Crystal, Space group, Functional, Formation energy [eV per atom]
BaNb4O5F, P4/mmm, PBEsol, -2.51
KAu2Sn2, "P4/nmm, No. 129", r2SCAN, -0.30